monoclinic hafnium titanate (HfTiO$_{4}$) (space group Cm) ((010) biaxial strain, ε = +3%) was studied in GLLB-SC, where its calculated minimum vertical band gap equals 5.492 eV.

Within DFT-PBEsol, tetragonal cupric sulfide (CuS) (space group P4$_{2}$/mmc) (-0.8% uniaxial strain parallel to [100]) is found to have a calculated electronic band gap of 0.00 eV.